First-principles data

With r2SCAN+rVV10 with HSE06 band edges, we obtain for P-3m1 MgBr2(0001) on Pm-3m PbTiO3(100) a valence offset (film less substrate) of -1.65 eV and a conduction offset (film less substrate) of 1.10 eV.

Calculations on the LaYO₃(110)/MgMoN₂(101̄0) heterojunction with r2SCAN+rVV10 with HSE06 band edges yield a valence offset (film less substrate) of -3.87 eV and a conduction offset (film less substrate) of 1.21 eV.